Simulation summary

Task: estimate the ωB97M-V//ωB97X-D3(BJ) result for gaseous Ir(CNMe)⁺ (triplet, cation of: (methyl isocyanide)iridium) (remark: the singlet is spin-contaminated, so the true gap is probably about twice this).
Answer: singlet–triplet electronic energy gap (ES − ET) 0.22 eV